First-principles data

Crystal  Symmetry  Method  Remark  Result
Sr₃K₂Si₃O₁₀  C2/c, #15  HSE06  -  calculated least direct gap 6.33 eV; calculated band gap with spin-orbit coupling 6.33 eV
ordered Ta₀.₅Nb₀.₅Se₂  P-6m2, #187  HSE06  -  calculated least direct gap 0.51 eV
UCaNa₂S₄  I-4m2, #119  HSE06  -  calculated least direct gap 2.71 eV
CoSr₄SbO₈  Cmmm, #65  HSE06  -  calculated least direct gap 3.19 eV; calculated band gap with spin-orbit coupling 3.10 eV
UTl₂I₂Br₄  C2/m, #12  HSE06  -  calculated least direct gap 2.79 eV
KCuHgF6  P312  HSE06  -  calculated least direct gap 3.58 eV; calculated band gap with spin-orbit coupling 3.35 eV
LiPr2AgO2Se2  P-4m2  HSE06  4f levels left out  calculated least direct gap 2.85 eV
BaLa₂TeO₈  P-1, #2  HSE06  -  calculated least direct gap 4.46 eV; calculated band gap with spin-orbit coupling 4.27 eV; calculated least direct gap with spin-orbit coupling 4.46 eV
CaZn₂(AsO₄)₂·4H₂O  Pc, #7  r2SCAN  -  calculated least direct gap 4.02 eV
FeCoNiO₄  Imma, #74  HSE06  -  calculated least direct gap 2.61 eV
Pu2O5  C2/c  HSE06  -  calculated least direct gap 2.33 eV
RuNiAgF₆  P-31c, #163  HSE06  -  calculated least direct gap 2.66 eV